{"compound": "C13H10CrO5", "space_group": "P-1", "method": "r2SCAN+rVV10", "volume [Å³/atom]": 9.9}
{"compound": "LaGaAl3", "space_group": "I4mm", "method": "DFT-r2SCAN", "width of hyperbolic range [eV]": 0.00, "mean interband ε2 from 800 to 2500 nm": 40}